DFT results

Calculations on Pb4Ti2ZrSnO12 (space group Fmm2) with HISS+SOC (remark: doubtful: it includes the strain energy of another functional's geometry) yield a ΔH_mix relative to Pb2TiSnO6 (Pmm2) and Pb2TiZrO6 (Pmm2) of -5.216 meV atom⁻¹.